Simulation summary

When Ce2GeCl2 in #164 is calculated with rev-vdW-DF2, the spin polarisation near the Fermi level is 76.52 % and the largest spin moment on one atom is 0.843 μB.
When rhodium incorporated on the cobalt sublattice in Nb3Co in #223 (1/8 substitution) is calculated with DFT (LDA) (remark: doubtful: it includes the strain energy of another functional's geometry), the substitution energy is -0.80 eV.
We ran r2SCAN+rVV10 on a neutral rhenium antisite on the niobium site (site 2 of 2) in Nb2WReSe8 in #25 (24 atoms per supercell) and found that its largest spin moment on one atom is 0.303 μB.
When the Ti5Nb2 (001) surface in #15 (d_slab = 5.4 Å) is calculated with DFT (r2SCAN) (remark: doubtful: the cells may differ in a second way, such as a distortion that only some of them made, so their differences needn't come from the stated change), the distance between the film's outermost nuclei is 4.601 Å.
When Ru2IrO6 in #164 is calculated with SevenNet-l3i5 (machine-learned potential), the volume is 9.6 Å³ per atom.
When a neutral silicon-site vacancy (4-fold site) in Ca2Ni4InSi3 in #115 (30 atoms per supercell) is calculated with DFT (r2SCAN), the density of states within about 0.4 eV of the Fermi level is 0.556 states/eV per atom.
We ran r2SCAN+SOC on the Ti3TaC2N2 (11-20) surface in #166 (d_slab = 4.6 Å) (remark: doubtful: it includes the strain energy of another functional's geometry) and found that its surface energy is 3.47 J/m².
When the Ti6TaIn5 (010) surface in #65 (d_slab = 13.1 Å) is calculated with r2SCAN+D3(BJ), the work function is 4.37 eV.
We ran DFT (LDA) on the CaInAs (110) surface in #129 (d_slab = 11.7 Å) and found that its work function is 4.42 eV.
We ran vdW-DF-cx on Co3Pd2CuSe8 in R3m and found that its density of states within about 0.4 eV of the Fermi level is 0.534 states/eV per atom.
We ran rVV10 on platinum incorporated on the indium sublattice in delafossite copper indium oxide in #166 (1/7 substitution) (remark: doubtful: it includes the strain energy of another functional's geometry) and found that its substitution energy is 3.60 eV.
We ran SCAN on a neutral gallium-site vacancy in Ca5GaGe2 in #140 (relative to the pure elements, supercell of 32 atoms) (remark: doubtful: it includes the strain energy of another functional's geometry) and found that its formation energy is 1.11 eV.